{"formula": "HgSn3Pb2Se6", "sg": "Cm", "xc": "r2SCAN+SOC", "remark": "doubtful: it includes the strain energy of another functional's geometry", "E_f [eV per atom]": -0.42}